First-principles data

At the PET-MAD-S 1.6 (machine-learned potential) level, W3GeSi5 in Fmm2 (at 12 GPa) shows an atomic volume of 12.9 Å3/atom.

At the PBE level, InB5P6 in Cm shows a mean distance d<sub>avg</sub> of the 4 nearest atoms from the In site of 2.415 Å.